Formula & Symmetry & System & Method & Remark & Result \\
\hline
Li3LaAt6 & C2 & neutral Li vacancy (site 2 of 3), 30-atom cell & HSE & - & theoretical widest gap near the Fermi level 3.478 eV; theoretical gap between filled and empty levels 0.000 eV; net spin moment of the cell 1 μB; largest spin moment on one atom 0.172 μB \\
Cr3Si-type Mo$_{3}$Al & - & Sn$_{Al}$, substitution level 1/8 & r²SCAN & - & density of states within about 0.4 eV of the Fermi level 0.448 states/eV per atom \\
tetragonal Y$_{3}$Ru$_{2}$Au & #123 & (110) slab, 7.2 Å thin film & r2SCAN+D3(BJ)+SOC & - & surface energy 1.82 J/m2 \\
Sc$_{2}$CoGa & - & thin film exposing the (110) face, ~9 Å thick, outermost Ga replaced by Ru & r²SCAN & doubtful & largest spin moment on one atom 1.441 μB \\